Bi3 Sb1 Te6 (R-3m), Ta_{i}, an ordered alloy | DD-RSH-CAM | closest tantalum–tellurium distance, charge state +5: 2.68 Å | closest tantalum–tellurium distance, charge state +3: 2.69 Å | closest tantalum–tellurium distance, charge state +2: 2.76 Å | closest tantalum–antimony distance, charge state +1: 2.74 Å